First-principles data

formula, space group, system, theory, remark, result
trigonal YBr (yttrium monobromide), "P-3m1, no. 164", "two-dimensional structure, 3 ML", LDA, -, E_vac − EF 4.74 eV
Al, Fm-3m, "Sn substituting for Al, 1 in 27", PBE, doubtful, ΔE_sub 0.97 eV